ordered Mg2Ge0.5Si0.5O4 (space group F-43m) by MACE-MPA-0 (machine-learned potential) → ΔH_f -2.7 eV atom⁻¹